DFT (r2SCAN) predicts that Ti2Co5SiB2 (P4/mbm, tetragonal) has a largest atomic moment of 0.76 μB, a magnetisation of 0.29 T, a size of the spin polarisation at Fermi level of 78 % and a lead of parallel spins over the best other order of 10 meV per magnetic atom. r2SCAN+U predicts that Fe9O10 (P-1, triclinic) has a largest atomic moment of 3.90 μB, a magnetisation of 0.00 T and a lead of parallel spins over the best other order of -67 meV per magnetic atom. In experiments on Fe0.9O (alloy, Fm-3m), the saturation magnetisation is 0.276 T (low temperature, anomalous ferromagnetic-like off-stoichiometric sputtered film, antiferromagnetic in bulk, SQUID magnetometry).